DFT results

When the (100) surface of orthorhombic Al₃CuPt₄ (Fmmm, No. 69) (t_film = 9.9 Å) is calculated with DFT (r2SCAN), the surface energy per unit area is 1.8 J m⁻².

When the (100) surface of orthorhombic W₄TaTi₃ (Cmm2, No. 35) (t_film = 7.9 Å) is calculated with HISS (remark: doubtful: it includes the strain energy of another functional's geometry), the surface energy per unit area is 3.1 J m⁻².

We ran DFT-PBEsol on the (112̄0) surface of trigonal Ti₂WSiC₄ (P3m1, No. 156) (t_film = 4.8 Å) and found that its surface energy per unit area is 2.0 J m⁻².

We ran DFT (r2SCAN) on the (100) surface of tetragonal MoHfN (P4/nmm, No. 129) (t_film = 9.5 Å) and found that its surface energy per unit area is 3.2 J m⁻².

When the (100) surface of tetragonal ZnMgO₂ (P4/nmm, No. 129) (t_film = 4.5 Å) is calculated with DFT (r2SCAN), the surface energy per unit area is 2.2 J m⁻².

When the (010) surface of monoclinic TiRb₂Br₄I₂ (C2/m, No. 12) (t_film = 15.0 Å) is calculated with AM05 (remark: doubtful: it includes the strain energy of another functional's geometry), the surface energy per unit area is 0.1 J m⁻².

When the (112̄0) surface of hexagonal WNb₂HfN₄ (P6̄m2, No. 187) (t_film = 5.9 Å) is calculated with r2SCAN+SOC (remark: doubtful: it includes the strain energy of another functional's geometry), the surface energy per unit area is 2.2 J m⁻².

We ran DFT (r2SCAN) on the (100) surface of tetragonal GdTe₂ (P4/nmm, No. 129) (t_film = 4.4 Å) (remark: doubtful: it includes the strain energy of another functional's geometry) and found that its surface energy per unit area is 0.4 J m⁻².

When the (110) surface of tetragonal Ag₂BaSb₂ (P4/nmm, No. 129) (t_film = 9.5 Å) is calculated with MS0 (remark: doubtful: it includes the strain energy of another functional's geometry), the surface energy per unit area is 0.6 J m⁻².

When the (101) surface of tetragonal Ag₂ScY₃ (P4/mmm, No. 123) (t_film = 13.6 Å) is calculated with HSEsol (remark: doubtful: it includes the strain energy of another functional's geometry), the surface energy per unit area is 1.2 J m⁻².

We ran DFT-PBEsol on the (112̄0) surface of trigonal NiRu₃Mo₂ (P3m1, No. 156) (t_film = 8.1 Å) and found that its surface energy per unit area is 3.0 J m⁻².

We ran MACE-MPA-0 (machine-learned potential) on the (110) surface of YTi2Ru3 (P4/mmm) (8.8 Å film) and found that its surface energy per unit area is 1.8 J m⁻².

When the (110) surface of cubic GdMg₃ (Fm3̄m, No. 225) (t_film = 5.1 Å) is calculated with DFT-PBEsol (remark: not the ground state), the surface energy per unit area is 0.9 J m⁻².

When the (100) surface of tetragonal In₂TeS₄ (I4/m, No. 87) (t_film = 3.6 Å) is calculated with DFT (r2SCAN), the surface energy per unit area is 0.5 J m⁻².

We ran DFT (r2SCAN) on the (001) surface of Y2Pt2In3 (C2/m) (6.8 Å film) and found that its surface energy per unit area is 1.0 J m⁻².

We ran PET-MAD-S 1.6+D3(BJ) (machine-learned potential) on the (010) surface of orthorhombic MgCa₂PAs (Cmc2₁, No. 36) (t_film = 7.9 Å) and found that its surface energy per unit area is 1.1 J m⁻².

We ran TM on the (110) surface of orthorhombic LiSb₃O₄Cl₂ (Amm2, No. 38) (t_film = 7.5 Å) (remark: doubtful: it includes the strain energy of another functional's geometry) and found that its surface energy per unit area is 0.5 J m⁻².

We ran DFT-PBEsol on the (112̄0) surface of rhombohedral Ga₂PtBa (R3̄m, No. 166) (t_film = 6.4 Å) and found that its surface energy per unit area is 0.9 J m⁻².

We ran DFT (r2SCAN) on the (010) surface of orthorhombic WTaSi (Ima2, No. 46) (t_film = 6.0 Å) and found that its surface energy per unit area is 3.2 J m⁻².

We ran DFT (r2SCAN) on the (110) surface of tetragonal CrEuO₄ (I4₁/amd, No. 141) (t_film = 10.3 Å) and found that its surface energy per unit area is 0.6 J m⁻².

When the (100) surface of orthorhombic Tl₂RbF₇ (Cmmm, No. 65) (t_film = 10.3 Å) is calculated with DFT-PBEsol, the surface energy per unit area is 0.3 J m⁻².

When the (110) surface of cubic AlNiRuMn (F4̄3m, No. 216) (t_film = 8.2 Å) is calculated with MACE-MPA-0 (machine-learned potential), the surface energy per unit area is 1.9 J m⁻².

When the (001) surface of monoclinic RbPO₃ (P2₁/c, No. 14) (t_film = 12.0 Å) is calculated with MACE-MPA-0 (machine-learned potential), the surface energy per unit area is 0.2 J m⁻².

When the (112̄0) surface of rhombohedral RbSbTe₂ (R3m, No. 160) (t_film = 4.4 Å) is calculated with HISS (remark: doubtful: it includes the strain energy of another functional's geometry), the surface energy per unit area is 0.1 J m⁻².

We ran mBEEF on the (010) surface of Zn2SiF8 (C2/m) (9.7 Å film) (remark: doubtful: it includes the strain energy of another functional's geometry) and found that its surface energy per unit area is 0.5 J m⁻².

We ran DFT-PBEsol on the (101̄1) surface of rhombohedral Al₄Co₃ (R3̄m, No. 166) (t_film = 3.4 Å) and found that its surface energy per unit area is 2.3 J m⁻².

When the (100) surface of orthorhombic Mo₂WNb₃ (Cmmm, No. 65) (t_film = 4.5 Å) is calculated with hybrid DFT (HSE06) (remark: doubtful: it includes the strain energy of another functional's geometry), the surface energy per unit area is 2.9 J m⁻².

We ran DFT-PBEsol on the (100) surface of Nb2Mo3 (C2/m) (19.4 Å film) and found that its surface energy per unit area is 2.9 J m⁻².

We ran DFT (r2SCAN) on the (112̄0) surface of trigonal Ge₃Si₂C (P3m1, No. 156) (t_film = 5.5 Å) and found that its surface energy per unit area is 0.6 J m⁻².

We ran SevenNet-l3i5 (machine-learned potential) on the (112̄0) surface of rhombohedral Al₂Y₄La (R3̄m, No. 166) (t_film = 8.0 Å) and found that its surface energy per unit area is 0.7 J m⁻².

When the (100) surface of orthorhombic Mo₂WNb (Immm, No. 71) (t_film = 7.9 Å) is calculated with r2SCAN+SOC, the surface energy per unit area is 3.6 J m⁻².

When the (010) surface of monoclinic FeAsO₄ (t_film = 12.2 Å) is calculated with vdW-DF (remark: not the ground state; doubtful: it includes the strain energy of another functional's geometry), the surface energy per unit area is 0.8 J m⁻².